DFT results

Calculations on a neutral Zn antisite on the Zr site in ZrCoZnIn [F-43m] (32-atom cell, μ_i = μ_i(pure element)) with MACE-MPA-0 (machine-learned potential) yield a defect formation energy of 1.25 eV.
Calculations on a neutral Rh vacancy defect in CdPtRh2O6 [Cmmm] (30-atom cell, μ_i = μ_i(pure element)) with OFR2 (remark: doubtful: it includes the strain energy of another functional's geometry) yield a defect formation energy of 4.57 eV.
With DFT (PBEsol), we obtain for a neutral Zn antisite on the Sn site (4-fold site) in Sr2Rh4ZnSn3 [P-4m2] (30-atom cell, μ_i = μ_i(pure element)) a defect formation energy of 0.77 eV.
With rVV10, we obtain for a neutral Se antisite on the Te site (site 2 of 3) in W2SeTe3 [P-6m2] (48-atom cell, μ_i = μ_i(pure element)) a defect formation energy of -0.71 eV.
With r2SCAN meta-GGA, we obtain for a neutral As antisite on the Ga site (site 2 of 2) in In3Ga2Al2As7 [P1] (28-atom cell, μ_i = μ_i(pure element)) a defect formation energy of 2.24 eV.
With r2SCAN meta-GGA, we obtain for a neutral native Ga interstitial in YGa5Al [P4/mmm] (28-atom cell, μ_i = μ_i(pure element)) a defect formation energy of 0.07 eV.
Calculations on a neutral Al vacancy (next to 3 Ni and 3 Pd) in Zr2Pd3NiAl2 [P3m1] (32-atom cell, from the pure elements) with DFT (PBEsol) yield a defect formation energy of 3.03 eV.
Calculations on a neutral Pt-on-Se antisite (site 1 of 2) in a sheet of Pt2SSe3 (24-atom cell, from the pure elements) with HSE06 hybrid DFT yield a defect formation energy of 1.90 eV.
Calculations on a neutral native Y interstitial in YCuP [P63/mmc] (24-atom cell, μ_i = μ_i(pure element)) with DFT (PBEsol) yield a defect formation energy of 4.50 eV.
Calculations on a neutral Cu-on-Al antisite (next to 12 Al) in CuAl7 [P1] (32-atom cell, Al-rich) with PET-MAD-S 1.6 (machine-learned potential) yield a defect formation energy of -0.19 eV.
Calculations on a neutral Mo antisite on the S site (site 4 of 8) in ZrNb2MoS8 [P3m1] (36-atom cell, μ_i = μ_i(pure element)) with mBEEF (remark: doubtful: it includes the strain energy of another functional's geometry) yield a defect formation energy of 3.59 eV.
With rev-vdW-DF2, we obtain for a neutral Ti vacancy defect in TiRu4Al3 [I4/mmm] (32-atom cell, μ_i = μ_i(pure element)) (remark: doubtful: it includes the strain energy of another functional's geometry) a defect formation energy of 5.02 eV.
With DFT (PBEsol), we obtain for a neutral Ga vacancy defect in Zr10Ga3Bi3 [P-62m] (32-atom cell, μ_i = μ_i(pure element)) a defect formation energy of 3.77 eV.
With DFT (PBEsol), we obtain for a neutral In vacancy defect (site 3 of 5) in In5Al3Sb8 [Pm] (32-atom cell, μ_i = μ_i(pure element)) (remark: doubtful) a defect formation energy of 2.08 eV.
With DFT-LDA, we obtain for a neutral native In interstitial in InGa3Te3S [P3m1] (32-atom cell, μ_i = μ_i(pure element)) (remark: doubtful: it includes the strain energy of another functional's geometry) a defect formation energy of 0.47 eV.
Calculations on a neutral Se vacancy defect in Ag3VSe4 [P-43m] (32-atom cell, μ_i = μ_i(pure element)) with HSE06 hybrid DFT yield a defect formation energy of 1.85 eV.
With rVV10, we obtain for a neutral O interstitial in Hf2Zr2TaS10 [P-3m1] (45-atom cell, from the pure elements) a defect formation energy of -0.98 eV.
Calculations on neutral N at an interstitial site in IrAg2Zn5 [C2/m] (32-atom cell, μ_i = μ_i(pure element)) with OFR2 (remark: doubtful: it includes the strain energy of another functional's geometry) yield a defect formation energy of 1.53 eV.
Calculations on a neutral Se vacancy defect in IrGeSe [P-1] (36-atom cell, μ_i = μ_i(pure element)) with PET-OMat-S+D3(BJ) (machine-learned potential) yield a defect formation energy of 3.62 eV.
Calculations on a neutral Ge vacancy defect in NaInGe2O6 [C2/c] (40-atom cell, μ_i = μ_i(pure element)) with DFT (PBEsol) yield a defect formation energy of 8.74 eV.
Calculations on a neutral Mg vacancy defect (site 2 of 5) in CaMg14Hf [P4/mmm] (32-atom cell, μ_i = μ_i(pure element)) with HSE06 hybrid DFT (remark: doubtful: it includes the strain energy of another functional's geometry) yield a defect formation energy of 0.79 eV.
Calculations on a neutral S antisite on the Hg site (next to 2 Cl) in K2Hg2SO3Cl4 [P21/m] (24-atom cell, μ_i = μ_i(pure element)) with DFT (PBEsol) yield a defect formation energy of 2.63 eV.
Calculations on a neutral In vacancy (site 2 of 4) in In4Ga3P6As [Cm] (42-atom cell, from the pure elements) with OFR2 (remark: doubtful: it includes the strain energy of another functional's geometry) yield a defect formation energy of 2.91 eV.
With SG4, we obtain for a neutral As vacancy defect (next to 4 Al) in InAl5N4As2 [R3] (48-atom cell, μ_i = μ_i(pure element)) a defect formation energy of 2.40 eV.